Compound & Space group & Case & Functional & Remark & Result \\
\hline
diamond cubic Si & Fd-3m & In on Si's site next to interstitial Co, charge 0, spin 1, about C3v symmetry, nucleus: Si with 4 Si at 2.36 to 2.39 Å and 1 Co at 2.73 Å, 2.73 Å from the atom with the most spin, mean of 3 alike & HSE06 & the isotropic part lacks core polarization & eigenvalue of A(²⁹Si) closest to zero -6.57 MHz; ²⁹Si principal hyperfine coupling constant (intermediate in magnitude) -7.86 MHz; largest-magnitude principal component of A(²⁹Si) -8.82 MHz \\
isolated slab with 8 metal-atom layers built from bulk ferroelectric Pca21 ZrO$_{2}$ in the (011) orientation & - & substitutional N (positive side) and F (negative side) on O sites, 1 of each per 38 Å², polar c-axis & r2SCAN+rVV10 & not checked against measurements & bulk-normalized polar displacement at the slab center (component along the bulk polarization) 102 %; abs. IP polar displacement, cations vs. anions, film center 0.207 Å \\
non-crystalline Ga$_{2}$O$_{3}$ & - & Ga atom (neighbours O at 1.83 and 1.91 Å; H at 1.56 Å; nearest metal Ga at 2.70 Å; 1.12 Å from the defect) at an O vacancy with one H 2.1 Å away (charge 0; as H on metal; the missing O was bonded to 3 Ga; the metals nearest to the vacant site are Ga at 1.1 Å, Ga at 1.8 Å, Ga at 3.0 Å, Ga at 3.5 Å and Ga at 3.7 Å) & HSE06 on r2SCAN geometries & a learned potential made the glass; this form is never the stable one in HSE06 & local s spin magnetization inside the PAW sphere 0.007 electrons; atomic p spin population (PAW sphere) 0.115 electrons; net spin of d character in the atom's projector augmented-wave sphere 0.020 electrons \\
hydroxylated α-Al2O3(0001), with 15.3 bridging OH per nm² & - & reaction O-H* + Ti(C5Me5)(OMe)3 → O-Ti(C5Me5)(OMe)2* + MeOH (first ligand exchange), 1.37 nm² cell & r2SCAN+rVV10 & other bonds change too & vacuum-aligned highest occupied eigenvalue of the slab in the final state without any gas-phase product -4.90 eV; slab LUMO energy relative to vacuum after the reaction step (any gaseous product removed) -1.63 eV; Δμ$_{z}$ per cell (z outward, surface after the step minus surface before, any gaseous product removed) 0.19 e Å \\
polar orthorhombic HfO$_{2}$ & Pca2$_{1}$, No. 29 & Ti dopant on a Hf site paired with an O self-interstitial, charge -1, spin 1/2, about C1 symmetry, nucleus: Hf with 8 O at 2.05 to 2.39 Å, 4.37 Å from the atom with the most spin & r2SCAN on HSE06 geometries & this charge is never the stable one; the electron may be partly the host's own & net spin within the atom's Voronoi cell 0.012 electrons \\
reaction Ni(iPr-dad)2* → Ni(iPr-dad)* + iPr-dad* on Ni/Si-terminated NiSi(111) precovered with 1.3 N(CH3)2 per nm² & - & 1.54 nm² cell, iPr-dad: 1,4-diisopropyl-1,4-diazabutadiene & rev-vdW-DF2 & this method missed its lab check on clean surfaces' barriers; the barrier may be too high, as the path starts above the reactants' lowest state; any barrier to entering the layer is left out; DFT didn't follow the whole path & transition-state energy referenced to the vapour-phase reactant -0.81 eV \\
F-43m BAs with [Cd_B] = 2.3×10²¹ cm⁻³ (6.25% of B sites) & - & non-SOC calculation, ordered array of neutral impurities, host at its undoped r2SCAN lattice constants & r²SCAN & the same calculation in HSE06 missed its lab check & calculated energy gap change due to doping, between the band edges of host character -0.390 eV \\
HfO$_{2}$:Sr (Pca2₁, 6.25% cation-site substitution, 3.12% of O sites vacant for charge balance) & - & (111) film, 0% biaxial strain, one Hf$_{30}$Sr$_{2}$O$_{62}$ SQS & r2SCAN+rVV10 & - & mean bond length around Sr 2.446 Å \\
hexagonal GaN & - & B dopant on a Ga site paired with a F dopant on a N site, charge +1, spin 1/2, about C1 symmetry, nucleus: Ga with 3 N at 1.95 to 1.96 Å, with the most spin & HSE06 & this charge is never the stable one; the isotropic part lacks core polarization & smallest-magnitude principal value of the ⁶⁹Ga hyperfine tensor 2189 MHz; intermediate-magnitude principal value of the ⁶⁹Ga hyperfine tensor 2190 MHz; ⁶⁹Ga principal hyperfine coupling constant (largest in magnitude) 2446 MHz \\
hydroxylated anatase TiO$_{2}$(001) surface (4.7 terminal OH/nm²) & - & surface Ti atom (bonded to 5 O, and to N of the adsorbate; 1.5 Å below the adsorbate-free surface's top heavy atom) beside intact adsorbed trimethyl(pyrrolidino)silane, θ = 0.78 nm⁻² & r2SCAN+rVV10 & the real surface's full reconstruction is left out; at best metastable, as a reacted form is lower & minimum bond distance r$_{min}$(Ti–O) 1.82 Å; max. Ti-O bond distance 2.04 Å; Ti–N bond length to the adsorbate 2.42 Å \\
(0001) surface of AlN with three fluorine atoms for every four outermost aluminum atoms & - & W atom (bonded to 6 F, and to F of the surface) of intact adsorbed WF6, θ = 1.00 nm⁻² & r2SCAN+rVV10 & the slab has an unscreened polarization field; a bond of the surface opens & minimum bond distance r$_{min}$(W–F) 1.80 Å; max. W-F bond distance 2.08 Å; length of the W-F bond to the substrate 2.07 Å; vertical position with respect to the top non-H surface atom prior to adsorption 1.4 Å \\
non-polar orthorhombic (Pbcn) HfO2 with Sc on 3.12% of the cation sites and P on 3.12% of the cation sites & - & stress-free, one quasi-random Hf30ScPO64 cell & HSE06 on r2SCAN+rVV10 geometries & not checked against measurements & calculated E$_{g}$ (counting any defect levels) 6.2 eV \\